vanadium at the coincidence-lattice interface between the (111) face of Cu and the (0001) face of Ru, 1 solute per 0.72 nm², 13:12 surface unit cell match, twist angle 16.1°, Ru strain -2.7% and -2.7% / DFT (r2SCAN) (remark: this method missed its lab check; an idealized interface, with no sites tried inside the Ru; the conductor would break within itself first) / change in Griffith work of interfacial separation per solute atom (Rice-Wang, negative if embrittling), solute on the ruthenium fracture surface: 0.39 eV / ΔW_sep (solute on the Ru fracture surface): 0.09 J/m2
B at the Ru(0001)/Ti(0001) coincidence interface, 1 solute per 1.01 nm², 16:13 surface unit cell match, twist angle 13.9°, Ti strain 2.2% and 2.2% / DFT (r2SCAN) (remark: this method missed its lab check; an idealized interface, with no sites tried inside the Ti; the conductor would break within itself first) / change in Griffith work of interfacial separation per solute atom (Rice-Wang, negative if embrittling), solute on the ruthenium fracture surface: 0.34 eV / ΔW_sep (solute on the Ru fracture surface): 0.05 J/m2
interfacial Pt in the Cu(111)/Ti-TiN(111) coincidence interface (Ti-terminated TiN), area per solute 0.66 nm², supercell with 4:3 surface cells, rotation angle 30°, in-plane strains in TiN of -2.4% and -2.4% / DFT (PBEsol) (remark: the same calculation in r2SCAN missed its lab check; an idealized interface, with no sites tried inside the TiN; the conductor would break within itself first) / change in Griffith work of interfacial separation per solute atom (Rice-Wang, negative if embrittling), solute on the copper fracture surface: 0.37 eV
Rh-site Ni at the [1-10] symmetric tilt Σ3 (112) grain boundary in CsCl-type RhAl, 0.87 nm² per solute atom / DFT (PBEsol) (remark: not checked against measurements) / Rice-Wang embrittlement energy per solute atom, signed negative for embrittlers and positive for cohesion enhancers, solute at its lowest-energy site on either fracture surface: -0.25 eV
substitutional Al_Si at the coincidence-site interface of C54-structure TiSi2(001) with WC-structured TaN(0001) terminated by Ta, a single solute atom per 1.38 nm², 7:19 in-plane cell ratio, misoriented by 4.2°, TaN strained -1.2%/-1.8%, shortest axis taken as a and longest as c / DFT (r2SCAN) (remark: this method missed its lab check; an idealized interface, with no sites tried inside the TaN; the host has moments that may be an artifact; the conductor would break within itself first) / Rice-Wang strengthening energy per solute atom (positive = strengthening, negative = embrittling), solute remaining on the TaN surface: 0.01 eV / segregation-induced change in W_sep per unit area (solute staying on the TaN fracture surface): 0.00 J/m2
Ti solute at the Cu(111)∥BLG coincidence-lattice interface, 0.66 nm² per solute atom, 12:13 coincidence of surface unit cells, 16.1° in-plane rotation, strain in graphene of -1.5% and -1.5% / r2SCAN+rVV10 (remark: the same calculation in r2SCAN missed its lab check; an idealized interface, with no sites tried inside the graphene) / W_sep(with solute) − W_sep(clean) per solute atom (Rice-Wang, solute on the graphene fracture surface): 3.53 eV / solute-induced change in the work of separation per unit area (solute on the graphene fracture surface): 0.86 J/m2
Ti on the Sc site at the coincidence interface between Al3Sc(111) and O-terminated α-quartz SiO2(0001), area per solute 0.87 nm², supercell with 3:4 surface cells, rotation angle 30°, in-plane strains in SiO2 of 1.7% and 1.7% / DFT (PBEsol) (remark: the same calculation in r2SCAN missed its lab check; an idealized interface, with no sites tried inside the SiO2; the partner has distorted; a lower structure may exist; the conductor would break within itself first; the fracture surfaces are metastable; the bare oxygen-rich face may have a lower form) / Rice-Wang strengthening energy per solute atom (positive = strengthening, negative = embrittling), solute remaining on the Al3Sc surface: 0.17 eV
bcc Mo symmetric tilt Σ9 (221)/[1-10] GB with La solute, 0.89 nm² per solute atom / DFT (r2SCAN) (remark: only its sign was checked against measurements) / Rice-Wang embrittlement energy per solute atom, signed negative for embrittlers and positive for cohesion enhancers, solute at its lowest-energy site on either fracture surface: -2.21 eV / segregation-induced change in ideal work of fracture per unit area, solute at its most stable site on either fracture surface: -0.40 J/m2
Si-doped Σ19(331)[1-10] symmetric tilt GB of fcc Al, 0.87 nm² per solute atom / DFT (r2SCAN) (remark: only its sign was checked against measurements) / effect of solute on work of separation, per solute atom, Rice-Wang (positive = cohesion-enhancing, negative = embrittling), without solute rearrangement to other surface sites: 0.06 eV / ΔW_sep per unit area, no solute redistribution after cleavage: 0.01 J/m2
interfacial In at coincident Cu(111)/w-AlN(0001) (Al-terminated), area per solute 0.72 nm², supercell with 13:9 surface cells, rotation angle 13.9°, in-plane strains in AlN of -2.2% and -2.2% / DFT (r2SCAN) (remark: this method missed its lab check; an idealized interface, with no sites tried inside the AlN; the conductor would break within itself first) / change in Griffith work of interfacial separation per solute atom (Rice-Wang, negative if embrittling), solute on the copper fracture surface: -1.00 eV / ΔW_sep (solute on the Cu fracture surface): -0.22 J/m2
W substituting for Ni at the Σ9 (221)[1-10] symmetric tilt grain boundary in CsCl-type NiAl, one solute atom per 0.74 nm² / DFT (r2SCAN) (remark: not checked against measurements; the cut leaves faces that lie above the crystal's plain ones) / effect of solute on work of separation, per solute atom, Rice-Wang (positive = cohesion-enhancing, negative = embrittling), without solute rearrangement to other surface sites: 0.76 eV / ΔW_sep per unit area, no solute redistribution after cleavage: 0.16 J/m2 / solute segregation energy to the free surface of NiAl, substitutional bulk reference, no migration to another surface site after cleavage (negative favours segregation): -0.03 eV
W substituting for Al at the metastable form of the coincidence interface of RuAl(110) with O-terminated α-quartz SiO2(0001), one solute atom per 1.26 nm², matched at 10:6 surface cells, rotated by 0°, SiO2 strained by 1.1% and -1% / DFT (r2SCAN) (remark: this method missed its lab check; an idealized interface, with no sites tried inside the SiO2; the partner has distorted; the clean interface may be only metastable; may not be fully relaxed; the host has moments that may be an artifact; the interface was relaxed in a higher electronic state; the conductor would break within itself first; the fracture surfaces are metastable; the bare oxygen-rich face may have a lower form) / Rice-Wang strengthening energy per solute atom (positive = strengthening, negative = embrittling), solute remaining on the RuAl surface: 0.08 eV / segregation-induced change in W_sep per unit area (solute staying on the RuAl fracture surface): 0.01 J/m2
CoSi2(111) (Si-terminated)/WC-type TaN(0001) (Ta-terminated) CSL interface with W in place of Co, area per solute 0.86 nm², supercell with 7:12 surface cells, rotation angle 10.9°, in-plane strains in TaN of -2.2% and -2.2% / DFT (r2SCAN) (remark: this method missed its lab check; an idealized interface, with no sites tried inside the TaN; the conductor would break within itself first) / Rice-Wang strengthening energy per solute atom (positive = strengthening, negative = embrittling), solute remaining on the TaN surface: 2.42 eV / segregation-induced change in W_sep per unit area (solute staying on the TaN fracture surface): 0.45 J/m2
interfacial Zr in the Ir(111)/Ti-TiN(111) coincidence interface (Ti-terminated TiN), area per solute 1.02 nm², supercell with 16:13 surface cells, rotation angle 13.9°, in-plane strains in TiN of 0.8% and 0.8% / RPBE (remark: the same calculation in r2SCAN missed its lab check; an idealized interface, with no sites tried inside the TiN; the conductor would break within itself first) / change in Griffith work of interfacial separation per solute atom (Rice-Wang, negative if embrittling), solute on the iridium fracture surface: -0.53 eV
Al at the Ru(0001)/O-terminated α-quartz SiO2(0001) coincidence interface, area per solute 0.82 nm², supercell with 13:4 surface cells, rotation angle 13.9°, in-plane strains in SiO2 of -0.9% and -0.9% / DFT (r2SCAN) (remark: this method missed its lab check; an idealized interface, with no sites tried inside the SiO2; may depend strongly on the coverage; the fracture surfaces are metastable; the bare oxygen-rich face may have a lower form) / change in Griffith work of interfacial separation per solute atom (Rice-Wang, negative if embrittling), solute on the ruthenium fracture surface: 1.97 eV / ΔW_sep (solute on the Ru fracture surface): 0.38 J/m2
Ru substituting for Si at the coincidence interface of tetragonal MoSi2(110) with Ti-terminated TiN(111), one solute atom per 0.71 nm², matched at 4:9 surface cells, rotated by 0.1°, TiN strained by 0.9% and 0.6% / RPBE (remark: the same calculation in r2SCAN missed its lab check; an idealized interface, with no sites tried inside the TiN; the conductor would break within itself first) / Rice-Wang strengthening energy per solute atom (positive = strengthening, negative = embrittling), solute remaining on the TiN surface: 0.26 eV
Ru replacing Sc at the coincidence heterointerface of Al3Sc(111) and the Ti-terminated (111) face of TiN, area per solute 0.87 nm², supercell with 1:4 surface cells, rotation angle 0°, in-plane strains in TiN of -3.4% and -3.4% / RPBE (remark: the same calculation in r2SCAN missed its lab check; an idealized interface, with no sites tried inside the TiN; the conductor would break within itself first) / Rice-Wang strengthening energy per solute atom (positive = strengthening, negative = embrittling), solute remaining on the TiN surface: 2.37 eV
interfacial H in the Cu(111)/N-TaN(0001) coincidence interface (N-terminated TaN, WC structure type), area per solute 0.66 nm², supercell with 4:3 surface cells, rotation angle 30°, in-plane strains in TaN of -0.6% and -0.6% / RPBE (remark: the same calculation in r2SCAN missed its lab check; an idealized interface, with no sites tried inside the TaN; the fracture surfaces are metastable) / Rice-Wang strengthening energy per solute atom (positive = strengthening, negative = embrittling), solute remaining on the TaN surface: -0.94 eV
interfacial Zn in the Mo(110)/Ta-TaN(0001) coincidence interface (Ta-terminated TaN, WC structure type), area per solute 1.05 nm², supercell with 15:14 surface cells, rotation angle 0.4°, in-plane strains in TaN of 1.4% and -0.7% / DFT (r2SCAN) (remark: this method missed its lab check; an idealized interface, with no sites tried inside the TaN; the host has moments that may be an artifact) / change in Griffith work of interfacial separation per solute atom (Rice-Wang, negative if embrittling), solute on the molybdenum fracture surface: -0.74 eV / ΔW_sep (solute on the Mo fracture surface): -0.11 J/m2
Cu_Si at the coincidence interface of tetragonal WSi2(110) with 3C-SiC(111) terminated by Si, area per solute 0.71 nm², supercell with 4:9 surface cells, rotation angle 0.2°, in-plane strains in SiC of -1.7% and -2.5% / RPBE (remark: the same calculation in r2SCAN missed its lab check; an idealized interface, with no sites tried inside the SiC) / Rice-Wang strengthening energy per solute atom (positive = strengthening, negative = embrittling), solute remaining on the WSi2 surface: -0.69 eV
bcc W symmetric tilt Σ9 (114)/[1-10] GB with Mg solute, 0.85 nm² per solute atom / DFT (r2SCAN) (remark: only its sign was checked against measurements) / Rice-Wang embrittlement energy per solute atom, signed negative for embrittlers and positive for cohesion enhancers, solute at its lowest-energy site on either fracture surface: -1.38 eV / segregation-induced change in ideal work of fracture per unit area, solute at its most stable site on either fracture surface: -0.26 J/m2
Ag at the [1-210](10-13) STGB in hcp Ru (tilt axis [1-210], boundary plane (10-13)), 0.67 nm² per solute atom / DFT (PBEsol) (remark: only its sign in r2SCAN was checked against measurements) / Rice-Wang embrittlement energy per solute atom, signed negative for embrittlers and positive for cohesion enhancers, solute at its lowest-energy site on either fracture surface: -1.63 eV
Sb_Si substitution at the coincidence-site-lattice interface between tetragonal MoSi2(110) and a graphene bilayer, 0.71 nm² per solute atom, 4:13 coincidence of surface unit cells, 13.9° in-plane rotation, strain in graphene of 2.1% and 1.8% / r2SCAN+rVV10 (remark: the same calculation in r2SCAN missed its lab check; an idealized interface, with no sites tried inside the graphene) / Rice-Wang strengthening energy per solute atom (positive = strengthening, negative = embrittling), solute remaining on the MoSi2 surface: -0.76 eV / segregation-induced change in W_sep per unit area (solute staying on the MoSi2 fracture surface): -0.17 J/m2
sigma-5 (310)[001] symmetric tilt grain boundary in fcc Cu with La impurity, 0.81 nm² per solute atom / DFT (r2SCAN) (remark: only its sign was checked against measurements) / effect of solute on work of separation, per solute atom, Rice-Wang (positive = cohesion-enhancing, negative = embrittling), without solute rearrangement to other surface sites: -0.91 eV / ΔW_sep per unit area, no solute redistribution after cleavage: -0.18 J/m2
Co substituting for Si at the (114)[1-10] symmetric tilt grain boundary in C11b WSi2, one solute atom per 0.82 nm² / DFT (r2SCAN) (remark: not checked against measurements; may not be fully relaxed; the fracture surfaces are metastable) / Rice-Wang embrittlement energy per solute atom, signed negative for embrittlers and positive for cohesion enhancers, solute at its lowest-energy site on either fracture surface: 1.64 eV / segregation-induced change in ideal work of fracture per unit area, solute at its most stable site on either fracture surface: 0.32 J/m2 / surface segregation energy from a substitutional site in bulk WSi2, solute at its most stable site on either fracture surface (negative if bound): -0.63 eV
Ti→Co substitution at the coincident-site-lattice interface of C54 TiSi2(001) and cubic 3C-SiC(111) (Si-terminated), a single solute atom per 0.59 nm², 3:7 in-plane cell ratio, misoriented by 10.7°, SiC strained 1.6%/1%, shortest axis taken as a and longest as c / DFT (r2SCAN) (remark: this method missed its lab check; an idealized interface, with no sites tried inside the SiC) / Rice-Wang strengthening energy per solute atom (positive = strengthening, negative = embrittling), solute remaining on the TiSi2 surface: -0.17 eV / segregation-induced change in W_sep per unit area (solute staying on the TiSi2 fracture surface): -0.05 J/m2
Co substituting for Al at the coincidence interface of Al-terminated θ-CuAl2(001) with TiN(001), one solute atom per 0.72 nm², matched at 1:4 surface cells, rotated by 0°, TiN strained by 0.3% and 0.3% / RPBE (remark: the same calculation in r2SCAN missed its lab check; an idealized interface, with no sites tried inside the TiN) / Rice-Wang strengthening energy per solute atom (positive = strengthening, negative = embrittling), solute remaining on the CuAl2 surface: 0.64 eV
B on the Si site at the Pnma NiSi(010)/Ta-terminated WC-type TaN(0001) coincidence interface, area per solute 1.42 nm², supercell with 5:19 surface cells, rotation angle 7.4°, in-plane strains in TaN of 3.5% and -3% / RPBE (remark: the same calculation in r2SCAN missed its lab check; an idealized interface, with no sites tried inside the TaN; the conductor would break within itself first) / Rice-Wang strengthening energy per solute atom (positive = strengthening, negative = embrittling), solute remaining on the TaN surface: -0.28 eV
Ta at the coincidence interface of Ir(111) with O-terminated α-quartz SiO2(0001), one solute atom per 0.83 nm², matched at 13:4 surface cells, rotated by 13.9°, SiO2 strained by -0.4% and -0.4% / DFT (r2SCAN) (remark: this method missed its lab check; an idealized interface, with no sites tried inside the SiO2; the partner has distorted; may depend strongly on the coverage; the fracture surfaces are metastable; the bare oxygen-rich face may have a lower form) / change in Griffith work of interfacial separation per solute atom (Rice-Wang, negative if embrittling), solute on the iridium fracture surface: 1.90 eV / ΔW_sep (solute on the Ir fracture surface): 0.37 J/m2
W substituting for Ni at the Σ5 (210)[001] symmetric tilt grain boundary in fluorite NiSi2, one solute atom per 1.30 nm² / RPBE (remark: not checked against measurements; the cut leaves faces that lie above the crystal's plain ones) / Rice-Wang embrittlement energy per solute atom, signed negative for embrittlers and positive for cohesion enhancers, solute at its lowest-energy site on either fracture surface: 0.45 eV
F in an interstitial site at the Ru(0001)/B20 CoSi(001) coincidence interface, 1 solute per 0.96 nm², 5:15 surface unit cell match, twist angle 11.6°, Ru strain 2.5% and -1.4% / DFT (PBEsol) (remark: the same calculation in r2SCAN missed its lab check; an idealized interface, with no sites tried inside the Ru; the interface was relaxed in a higher electronic state; the conductor would break within itself first) / Rice-Wang strengthening energy per solute atom (positive = strengthening, negative = embrittling), solute remaining on the CoSi surface: -4.22 eV
interfacial Rh in the Cu(111)/Si3N4(0001) coincidence interface (beta polymorph of Si3N4), area per solute 0.50 nm², supercell with 9:1 surface cells, rotation angle 0°, in-plane strains in Si3N4 of -0.3% and -0.3% / DFT (PBEsol) (remark: the same calculation in r2SCAN missed its lab check; an idealized interface, with no sites tried inside the Si3N4; the conductor would break within itself first; the fracture surfaces are metastable; includes a transfer of charge that parted faces wouldn't have) / Rice-Wang strengthening energy per solute atom (positive = strengthening, negative = embrittling), solute remaining on the Si3N4 surface: 1.07 eV